Calculations on Y3Ge5Br [Pmmn] (element: Ge) with r2SCAN, with a core hole yield an average Ge 3d5/2 binding energy (core-hole method) of 28.38 eV and a span of 3d5/2 XPS binding energies over all germanium sites of 0.08 eV.